First-principles data

Calculations on B at the Σ5 (001) twist grain boundary in fcc Ir (most stable site, one solute atom per 0.74 nm²) with r2SCAN yield a r_min(B–Ir) measured from the solute of 2.10 angstrom, a Bader partial charge of the B impurity atom of 0.35 e and a V_Vor(B solute) of 9.7 Å3.